r2SCAN+rVV10 gives La4 Ni1 O8 Pd1 [#12] (remark: not the ground state) a density of states within about 0.4 eV of the Fermi level of 0.061 states/eV per atom, a spin polarisation near the Fermi level of 12.19 % and a largest spin moment on one atom of 1.549 μB. PBEsol predicts that Cr1 N6 Nb3 Ti2 [#156] has a density of states within about 0.4 eV of the Fermi level of 0.431 states/eV per atom, a spin polarisation near the Fermi level of -0.33 % and a largest spin moment on one atom of 2.180 μB. optB88-vdW gives ordered W0.75Mo0.25Se0.5Te1.5 [#6] a density of states within about 0.4 eV of the Fermi level of 0.286 states/eV per atom. r2SCAN predicts that Cr1 Hf1 N3 Zr1 [#156] (uniaxial strain ε = +1.5% along [1-100]) has a density of states within about 0.4 eV of the Fermi level of 0.268 states/eV per atom and a largest spin moment on one atom of 2.309 μB. PBE+D3(BJ) predicts that VW2NbS8 [Pmm2] (+2% uniaxial strain along [100]) has a density of states within about 0.4 eV of the Fermi level of 0.301 states/eV per atom, a spin polarisation near the Fermi level of -16.32 %, a largest spin moment on one atom of 0.839 μB, an energy relative to the unstrained cell of 3.906 meV/atom and a uniaxial stress, positive in tension of 3.672 GPa. r2SCAN+rVV10 gives AlB5P6 [Amm2] (at 1 GPa) a density of states within about 0.4 eV of the Fermi level of 0.043 states/eV per atom. PBEsol predicts that RuIrO4 [P-421m] (-1.5% biaxial strain in the (110) plane) has a density of states within about 0.4 eV of the Fermi level of 0.478 states/eV per atom, an energy relative to the unstrained cell of 11.59 meV/atom and a mean in-plane stress, positive in tension of -11.76 GPa. r2SCAN predicts that Sn (tin) [#221] (relaxed from R-3m) has a density of states within about 0.4 eV of the Fermi level of 0.534 states/eV per atom. LDA gives Ni2 Pt1 [#63] a density of states within about 0.4 eV of the Fermi level of 1.557 states/eV per atom, a spin polarisation near the Fermi level of -35.88 %, a largest spin moment on one atom of 0.613 μB and an energy relative to the I4/mmm order of -39.18 meV/atom. rev-vdW-DF2 gives TaSe2 (tantalum diselenide) [#205] a density of states within about 0.4 eV of the Fermi level of 0.958 states/eV per atom. rSCAN gives Cu1 Ge2 O6 Pb3 [#99] (remark: doubtful) a density of states within about 0.4 eV of the Fermi level of 0.112 states/eV per atom and a spin polarisation near the Fermi level of -6.44 %. PBEsol gives Co7 Ge6 Ti4 [#229] (remark: doubtful) a density of states within about 0.4 eV of the Fermi level of 0.613 states/eV per atom. vdW-DF2 predicts that Ca1 Cu10 Hf1 [#191] has a density of states within about 0.4 eV of the Fermi level of 0.503 states/eV per atom. PBEsol predicts that Si2CGe [P3m1] (+2.25% uniaxial strain along [1-100], other dimensions held) has a density of states within about 0.4 eV of the Fermi level of 0.224 states/eV per atom, an energy relative to the unstrained cell of 3.262 meV/atom and a uniaxial stress, positive in tension of 3.196 GPa. PBE predicts that Ni6 Pt1 [#12] (spin polarization neglected) (remark: doubtful) has a density of states within about 0.4 eV of the Fermi level of 2.105 states/eV per atom. PBEsol predicts that cubic palladium diselenide has a density of states within about 0.4 eV of the Fermi level of 0.561 states/eV per atom, a shear modulus (Hill average) of 22.97 GPa, a Young's modulus (Hill average) of 63.80 GPa, an elastic constant C11 of 119.8 GPa, an elastic constant C12 of 83.24 GPa and an elastic constant C44 of 26.74 GPa. rev-vdW-DF2 predicts that RbTe2Se6 [R-3m] (at 2 GPa) has a density of states within about 0.4 eV of the Fermi level of 0.588 states/eV per atom. r2SCAN gives Ag1 Al1 Cu2 [#156] (remark: doubtful) a density of states within about 0.4 eV of the Fermi level of 0.243 states/eV per atom. WC predicts that Hf4 Si5 Ti4 [#65] ((001) in-plane biaxial strain of -1.5%) has a density of states within about 0.4 eV of the Fermi level of 0.802 states/eV per atom. PBE+D3(BJ) predicts that Sn4ZrSe9Te [P3m1] has a density of states within about 0.4 eV of the Fermi level of 0.166 states/eV per atom. PBE predicts that Mo3 O1 [#163] has a density of states within about 0.4 eV of the Fermi level of 0.795 states/eV per atom. WC predicts that Cu1 Mn1 Sb1 [#119] (remark: doubtful: the average over energy may be far from the value at the Fermi level itself, and can even change the other way) has a density of states within about 0.4 eV of the Fermi level of 0.382 states/eV per atom. r2SCAN predicts that Pt1 Ti1 [#123] has a density of states within about 0.4 eV of the Fermi level of 1.080 states/eV per atom. PBE gives murdochite-type Ni6MnO8 [#225] (remark: not the ground state) a density of states within about 0.4 eV of the Fermi level of 0.452 states/eV per atom, a spin polarisation near the Fermi level of -13.32 % and a largest spin moment on one atom of 2.429 μB.